| crystal | space group | method | result |
|---|---|---|---|
| Y4Ir2Cu | R-3m | r2SCAN | resistivity × MFP, worst axis 15.2 ×10⁻¹⁶ Ω m² |
| Ba3CuSb2O9 | Cc | r2SCAN+U | zz component of the Cu electric-field-gradient tensor in its principal axis system -20.1 ×10²¹ V/m²; asymmetry parameter η of the Cu EFG tensor 0.12; magnitude of e²qQ/h at the Cu site 107 MHz; highest zero-field quadrupole resonance frequency of the Cu nuclei 53.6 MHz |
| C14H8Cl4K2O5 | C2/c | r2SCAN+rVV10 | b-axis hole effective mass 5.8 mₑ; mh* (2° from c*) 39 mₑ |
| KTlBr4 | Pnna | r2SCAN+rVV10 | energy separation between the two highest valence bands 0.00 eV |